DFT results

We ran optB88-vdW on Y3Sb2Se [C2/m] and found that its calculated band gap is 0.0 eV.
We ran DFT-PBEsol on ScGa2AlO6 [R-3] and found that its lowest optical phonon at the zone centre (negative if imaginary) is 140.8 cm⁻¹, its mean electronic relative permittivity is 4.122, its long-wavelength refractive index (mean over directions) is 2.030 and its birefringence (extraordinary less ordinary index) is -0.198.